DFT results

Task: estimate the r2SCAN ΔSCF on r2SCAN+rVV10 geometries result for an N atom (in C6H17HfN2O; bonded to 2 C and Hf) of the adsorbed product of the step O-Hf(NEtMe)3* + H2O → O-Hf(NEtMe)2(OH)* + HNEtMe (earlier: Hf(NEtMe)4 binds at O-H and loses NEtMe as HNEtMe) on hydroxylated monoclinic HfO2 (-111) facet with 2.3 terminal OH and 2.3 μ-OH groups per nm² (coverage 0.76 per nm²) (remark: its lab check passed, but had no case like this; the product may have lower forms).
Answer: N 1s core-level binding energy (CLBE, from the surface's pre-adsorption vacuum level, aligned to one measured peak) 402.63 eV

Task: estimate the LAK on r2SCAN geometries result for an O atom (neighbours Ga at 1.95 Å (which has 5 O), Zn at 1.99 Å (3 O), Zn at 2.10 Å (6 O), Zn at 2.25 Å (5 O); 3.06 Å from the defect) at an O vacancy holding one H (charge 0; as H on metal; the missing O was bonded to 2 In and 2 Zn; nearest metals Zn at 1.9 Å, In at 2.1 Å, In at 2.3 Å, Zn at 2.4 Å and Ga at 2.7 Å) in amorphous phase of In-Ga-Zn-O with 2:1:2 cation stoichiometry (remark: a learned potential made the glass; it may ionize in a larger cell; this form is never the stable one in HSE06).
Answer: integrated s spin density within the atom's PAW sphere 0.009 electrons and p-projected spin density integrated over the atomic PAW sphere 0.086 electrons

Q: What does PBEsol on r2SCAN+rVV10 geometries give for a substrate-free film of 2 cation layers cut parallel to (0001) from a wurtzite-type GaN crystal (P63mc) (2×2 cell, with 3 × (F⁻ added on the positive face and H⁺ added on the negative face) per 35 Å² cell) (remark: not checked against measurements)?
A: The specific surface energy (mean of both faces, relative to the crystal and free HF at 0 K) is 0.14 J/m² and the excess energy over bulk wurtzite (space group P63mc) and isolated HF at 0 K is 77.4 meV per cation.

Q: What does DFT (r2SCAN) give for fcc Ir(111) under a thin melt-quenched Si3N4 layer (layer of 48 atoms per nm², mean of 2 samples, 102 Å² surface cell) (remark: a learned potential made the layer)?
A: The d(Ir–N), mean over bonds between added atoms and substrate is 2.11 angstrom and the d(Ir–Si), mean over bonds between added atoms and substrate is 2.60 angstrom.

Q: What does PBEsol ΔSCF on r2SCAN+rVV10 geometries give for a Hf atom (in Cl3Hf; bonded to 3 Cl, and to 2 N of the surface) of the adsorbed product of the step N-H* + HfCl4 → N-HfCl3* + HCl on (10-10)-oriented β-Si3N4 with surface concentrations of 4.5 × 10¹⁴ NH2/cm² and 4.5 × 10¹⁴ NH/cm² (coverage 0.76 per nm²) (remark: not checked against measurements; the product may have lower forms; less sure, as electrons probably drifted into a level that the hole pulls down; less sure for a transition metal in a compound)?
A: The Hf 4f7/2 binding energy shift relative to Hf bonded to 4 Cl in gas-phase HfCl4 is -3.13 eV.

Task: estimate the DFT (r2SCAN) result for an O atom (bonded to 2 In and 2 Zn; 2.37 Å from the defect) at an O vacancy holding one H (charge -1; as H on metal; the missing O was bonded to 4 In; nearest metals In at 2.2 Å, In at 2.4 Å, In at 2.5 Å, In at 2.6 Å and In at 2.6 Å) in amorphous phase of In-Ga-Zn-O with 10:1:1 cation stoichiometry (remark: such values missed their lab check; a learned potential made the glass; it may ionize in a larger cell; metals trap two of the electrons, and in HSE06 such forms are almost never as stable as charge +1).
Answer: nuclear quadrupole coupling constant C_Q of ¹⁷O 2.43 MHz and electric field gradient asymmetry parameter 0.82

Q: What does PBEsol + defect scattering theory give for a palladium monovacancy in Pd2Si [#189] (the 3f Pd site) (remark: not checked against measurements; the crystal distorts easily, so it may depend on the cell; may depend on the cell's size)?
A: The direction-averaged residual resistivity per atomic percent in the dilute limit is 14.8 μΩ cm per at.%.

Task: estimate the r2SCAN with HSE06 band edges result for aluminum at an interstitial site in tetragonal TiBaO3 (remark: the perfect host is probably unstable at 0 K; a lower state may be missing; a further charge may be stable).
Answer: most positive thermodynamically stable charge state 3 e and minimum stable charge q_min 0.00 e

Q: What does transition-state theory on optB88-vdW//r2SCAN+rVV10 give for the reaction HfCpCl3 → C5H4Cl3Hf* + H* (by C-H scission; HfCpCl3 = trichloro(cyclopentadienyl)hafnium) at a full inhibitor layer of butanethiol (bound by BuSH → C4H9S* + ½ H2; 5.7 per nm²), less one molecule per cell, on clean Ru(0001) (1.57 nm² cell, gas at 10 Pa) (remark: not checked against measurements; an unconfirmed saddle; with estimated vibrations)?
A: The Arrhenius activation energy of the surface reaction starting from the adsorbed state at 250 °C is 1.22 eV, the log10(k/s⁻¹) from the adsorbed state at 250 °C is 0.2, the log10 of the rate constant of the reverse reaction in s⁻¹ at 250 °C is 9.6 and the log10 of the reactive sticking coefficient at 250 °C is -11.6.

Task: estimate the hybrid DFT (HSE06) result for a threefold-coordinated Si atom with one dangling bond and three N neighbours, near the interface between Si3N4 and the polar faces of GaN (1.0 Å into the amorphous Si3N4 from interface 2, the N face, (000-1), of GaN against Si3N4, total charge 0, reaction: Si• + H2O → Si-OH + H) (remark: one path at one site in one model; the released atom ends up bonded, not free; not checked against measurements).
Answer: energy of the initial state with respect to the neutral dangling bond plus free H2O 0.71 eV and ΔE_TS vs. DB⁰ + H2O(g) 1.02 eV

Task: estimate the DFT (LDA) result for anatase-phase TiO2 with 4 In substituted for Ti and 2 O atoms removed in a cell of 8 formula units (lowest arrangement found, stress-free, space group C2/m, the ideal anatase cell's axes a ≤ b, single domain at 0 K and fixed strain) (remark: the same calculation in r2SCAN+rVV10 missed its lab check; the anatase cell is partly reconstructed).
Answer: smallest eigenvalue of the static dielectric tensor 11.0, second-largest principal static dielectric constant 11.6 and max. principal static k-value 17.9

Task: estimate the CCSD(T)//ωB97X-D3(BJ) result for the gas-phase electron–BCl(OH2) collision process yielding the B(OH2)⁺ fragment ion, a neutral Cl atom and 2 free electrons (remark: not checked against measurements).
Answer: thermochemical reaction threshold ΔE(0 K) 11.32 eV